Calculated properties

At the SevenNet-l3i5 (machine-learned potential) level, Zn4SiGe3As8 (C2) shows a shear modulus (Hill average) of 19.59 GPa, a Young's modulus (Hill average) of 52.86 GPa, a highest zone-centre vibration of the computed cell of 308.5 cm⁻¹, an energy of mixing from ZnGeAs2 and ZnSiAs2 in the Ama2 structure of -0.058 meV/atom, a Poisson's ratio (Hill average) of 0.349 and a longitudinal speed of sound in a polycrystal of 4.150 km/s.

At the DFT-PBEsol level, the (100) surface of NbWMo4 (Cmm2) (4.7 Å film) shows a surface energy of 3.60 J/m2.

According to DFT-HSE06, Cd_La in orthorhombic TiLaO3 (12.5% Cd) has a density of states within about 0.4 eV of the Fermi level of 0.257 states/eV per atom.

According to DFT (LDA), As_S (site 1 of 2) in CdS (Pmmn) (1 in 12) (remark: doubtful: the moment doesn't fit the electron count, so bands are partly filled on this k-mesh) has a net spin moment of the cell of 0.537 μB and a largest spin moment on one atom of 0.207 μB.

At the r2SCAN+SOC level, Pb_Sn in Sn2AgSb (R-3m) (1 in 14) shows a density of states within about 0.4 eV of the Fermi level of 0.425 states/eV per atom.

At the v2-sregTM level, W_Mg (site 1 of 2) in V2Mg3O8 (Cmce) (1 in 6) (remark: doubtful: differences from other cells or methods may come from unequal k-meshes, smearings or other settings) shows a largest spin moment on one atom of 1.345 μB.

At the HSE06+D3 level, a sheet of CaSr2I6 (C2/m) (1 layer) shows a cleavage energy of 0.10 J/m2.

According to BEEF-vdW, Ag_Ru (site 2 of 3) in Al7Rh2Ru5 (P2/m) (1 in 10) has a substitution energy of 0.76 eV.